DFT results

compound, symmetry, case, functional, result
ordered Ga0.5Al0.5BN2, "Amm2, orthorhombic", -, DFT-PBEsol, static k value 10.4
SbGaNP, "Pm, monoclinic", [001] axis strained uniaxially by +1.5%, DFT-PBEsol, first-shell N bond distance (max.) 2.305 angstrom; average lateral strain -0.426 %
SrCaZr2O6, Fm-3m, -, DFT-PBEsol, computed minimum direct band gap 3.307 eV
BaY2Zr, "P-6m2, hexagonal", -, TPSS, DOS within ~0.2 eV of E_F 1.305 states/eV per atom
hexagonal Li3P, "P6_3/mmc, hexagonal", +1% equibiaxial strain in (0001), CHGNet 0.3.0 (machine-learned potential), "energy relative to the unstrained structure 0.741 meV/atom; average in-plane normal stress (+ tensile, − compressive) 0.831 GPa"
Ga4TeSe3, P3m1, -, PBE+D3(BJ), E_f -0.47 eV per atom
M'-LuTaO4, P2/c, -, HSE06@PBE, computed band gap E_g 6.05 eV
ordered Zr0.25Ti0.75Si2, "C222, orthorhombic", [100] axis strained uniaxially by -2%, DFT-PBEsol, atomic volume 14.2 Å³/atom
In2GaP3, I-4m2, -3% biaxial strain in the (110) plane, DFT-PBEsol, lowest zone-center optical phonon frequency (negative if imaginary) 58.22 cm^-1
ordered In1.5Al0.5BP3, "Cm, monoclinic", under 2.5 GPa pressure, PBEsol0, computed band gap E_g 1.30 eV
Ag2In2Sn, "Cm, monoclinic", +1% equibiaxial strain in (100), DFT-PBEsol, first-shell In bond distance (max.) 3.372 angstrom; ε_zz (z normal to the (100) plane) -2.406 %
Hf3TiS3Se5, P3m1, -, DFT (LDA), DOS within ~0.4 eV of E_F 0.164 states/eV per atom
GeSi2N4, "I-42d, tetragonal", -, GFN1-xTB (tight binding), atomic volume 10.9 Å³/atom
ordered Sn0.2Ge0.2Si0.6, "R3m, rhombohedral", -, DFT-PBEsol, atomic volume 23.2 Å³/atom
stannite Cu2CdSnSe4, "I-42m, tetragonal", [110] axis strained uniaxially by +1%, DFT-PBEsol, energy relative to the unstrained structure 0.424 meV/atom; uniaxial stress (tension positive) 0.623 GPa
chalcopyrite MgSiN2, -, -3.6% equibiaxial strain in (001), DFT-r2SCAN, "energy relative to the unstrained structure 17.91 meV/atom; average in-plane normal stress (+ tensile, − compressive) -7.809 GPa"